DFT results

formula & symmetry & case & functional & remark & isotropic ²⁹Si hyperfine coupling a [MHz] & axial ²⁹Si hyperfine coupling b (A∥ = a + 2b) [MHz] \\
\hline
3C-SiC & F-43m & Sc on Si's site, 3C polytype, charge 0, spin 1/2, about C3v symmetry, nucleus: Si with 4 C at 1.84 to 1.90 Å, 3.86 Å from the atom with the most spin, mean of 6 alike & r2SCAN on HSE06 geometries & the isotropic part lacks core polarization & 0.93 & -0.25 \\
diamond cubic Si & Fd-3m & Pt on Si's site next to S on Si's site, charge +1, spin 1/2, about C1 symmetry, nucleus: Si with 4 Si at 2.35 to 2.36 Å, 5.94 Å from the atom with the most spin & PBEsol on HSE06 geometries & the isotropic part lacks core polarization & -27.3 & -3.39 \\
α-quartz SiO₂ & No. 154 & Ga–Ga defect pair (GaSi–GaSi), charge -1, spin 1/2, about C1 symmetry, nucleus: Si with 4 O at 1.59 to 1.62 Å, 3.99 Å from the atom with the most spin & DD-PBE0 on HSE06 geometries & the isotropic part lacks core polarization & 0.30 & -0.24 \\
β-Si₃N₄ & No. 176 & Hg dopant on a Si site (HgSi), charge -3, spin 1/2, about Cs symmetry, nucleus: Si with 4 N at 1.65 to 1.77 Å, 2.9 Å from the atom with the most spin, mean of 2 alike & HSE & this charge is never the stable one; the isotropic part lacks core polarization & 4.67 & -0.51 \\